Calculated properties

Compound & Space group & System & experimental value & Theory & Result \\
\hline
InGa3P3Sb & P3m1 & at 2 GPa & - & SOGGA & lowest optical-branch frequency at the BZ center (negative for an imaginary mode) 37.07 cm^-1 \\
cubic Mo$_7$Ir & Pm$\bar{3}$, no. 200 & using the Ta$_7$Ir cell parameters & - & HSE06 & computed band gap 0.00 eV \\
γ-indium monoselenide & R3m, no. 160 & at p = 4.5 GPa & InSe (rhombohedral, R3m) at ambient pressure: smallest direct gap = 1.35 eV & B1WC & computed E$_g$ (direct) 1.278 eV \\
tetragonal Al$_3$As$_2$Sb & I$\bar{4}$m2, no. 119 & at p = 2 GPa & - & r2SCAN & volume per atom 24.3 A^3/atom \\
trigonal Sc$_2$O$_2$S (scandium oxysulfide) & P$\bar{3}$m1, no. 164 & -3% [0001] uniaxial strain & - & r2SCAN & total energy per atom referenced to zero strain 7.965 meV per atom; uniaxial tensile stress (negative in compression) -6.066 GPa \\
tetragonal ordered Sc$_2$Hf$_{0.5}$Zr$_{0.5}$In & I4/mmm, no. 139 & - & - & HSE06 & isotropic aggregate V$_P$ 4.810 km s⁻¹; polycrystalline shear wave velocity 2.807 km s⁻¹; θ$_D$ from elastic constants 325.6 K \\
monoclinic SrP$_2$O$_6$ (strontium metaphosphate) & C2/m, no. 12 & - & SrP2O6 (amorphous): density = 3.2 g/cm³ & r2SCAN & crystallographic density D$_x$ 4.098 g/cm3; mean nearest-neighbour distance 1.718 Å; cell parameter a 8.433 Å; lattice parameter b 3.596 Å; lattice parameter c 7.101 Å; angle β between the conventional lattice vectors a and c 112.4 ° \\
NbOBr2 & C2 & - & - & r2SCAN+D3(BJ)-ATM & enthalpy of formation -1.91 eV atom⁻¹ \\